Calculations on Ti_V (8-fold site) in V5BGe3 [P63/mcm] (1 in 20) with HSE12s yield a density of states N(E) averaged over approximately EF ± 0.4 eV of 0.441 states/eV per atom. With GGA-PBEsol, we obtain for NbRh4Al5 [P4/mmm] a density of states N(E) averaged over approximately EF ± 0.4 eV of 0.353 states/eV per atom. Calculations on Pd_Pt (9-fold site) in HfPt2NiSi4 [Pm] (1 in 8) with GGA-PBEsol yield a density of states N(E) averaged over approximately EF ± 0.4 eV of 0.353 states/eV per atom. With GGA-PBEsol, we obtain for neutral Al_Cu (site 2 of 2) in TiCu6Al6 [C2/m] (26-atom cell) a density of states N(E) averaged over approximately EF ± 0.4 eV of 0.310 states/eV per atom. Calculations on Pd_Rh (site 2 of 5) in MoFeRh14 [P4/mmm] (1 in 28) with BEEF-vdW yield a density of states N(E) averaged over approximately EF ± 0.4 eV of 1.218 states/eV per atom, a spin polarisation near the Fermi level of 2.50 %, a M_tot per cell of 6.902 μ_B and a largest on-site spin moment of 3.001 μ_B. Calculations on W2Mo2Ir3Pt [Pmm2] with N12 yield a density of states N(E) averaged over approximately EF ± 0.4 eV of 0.597 states/eV per atom. Calculations on a neutral Co vacancy (site 2 of 2) in SrCo4O8 [R-3m] (26-atom cell) with GGA-PBEsol yield a density of states N(E) averaged over approximately EF ± 0.4 eV of 0.696 states/eV per atom, a spin polarisation near the Fermi level of -56.67 %, a M_tot per cell of 7 μ_B and a largest on-site spin moment of 0.792 μ_B. Calculations on neutral Hf_Zn (site 3 of 4) in HfZr2NbZn8 [Cm] (36-atom cell) with HSE yield a density of states N(E) averaged over approximately EF ± 0.4 eV of 0.668 states/eV per atom.